Q: What does LAK on r2SCAN geometries give for a Zn atom (bonded to 3 O; to 4 O without the defect; 1.76 Å from the defect) at an O vacancy (charge 0; the missing O was bonded to 1 In and 3 Zn; nearest metals Zn at 1.7 Å, Zn at 1.8 Å, In at 2.0 Å, Zn at 2.4 Å and In at 3.3 Å) in amorphous In-Zn oxide (In:Zn = 1:3) (remark: such values missed their lab check; a learned potential made the glass)?
A: The nuclear quadrupole coupling constant C_Q of ⁶⁷Zn is 12.9 MHz.

Q: What does LAK on r2SCAN geometries give for a Zn atom (bonded to 4 O at 1.95 to 2.01 Å) in amorphous InGaZnO4 (pristine, quenched model 7) (remark: such values missed their lab check; a learned potential made the glass)?
A: The nuclear quadrupole coupling constant C_Q of ⁶⁷Zn is 21.0 MHz.